First-principles data

ordered Hf0.5Ti0.5O2 [Pmn21], at 5 GPa by PBE => volume 11.4 Å³ per atom
TiVN2 [Pmm2], +2% biaxial strain in the (010) plane, other dimensions held by LAK => computed band gap 0.00 eV
ZnCdMgO3 [P3m1], -2% biaxial strain in the (11-20) plane by PBEsol (remark: without LO-TO splitting) => highest zone-center phonon 541 cm⁻¹
HfTi3CN3 [R3m], +1.5% biaxial strain in the (0001) plane by PBEsol => volume 10.2 Å³ per atom
ordered AlAs0.5Sb0.5 [P3m1], -3% biaxial strain in the (0001) plane by PET-OMat-S (machine-learned potential) (remark: without LO-TO splitting) => highest zone-center phonon 364 cm⁻¹
CuY [Pm-3m] by LAK => volume 22.0 Å³ per atom
Mg3Si2GeN6 [P31m] by MACE-MPA-0 (machine-learned potential) => volume 11.5 Å³ per atom
ordered Ge0.25Si0.75 [P2/m], +0.5% uniaxial strain along [100] by HSE06@PBE => computed band gap 0.80 eV